First-principles data

Within r2SCAN+D4, C4H6O2Te2 (space group P-1) is found to have a volume of 13.3 Å³ per atom.
monoclinic GaIn2NaI4 (space group P2/m, monoclinic) was studied in HSE06, where its theoretical band gap equals 1.57 eV.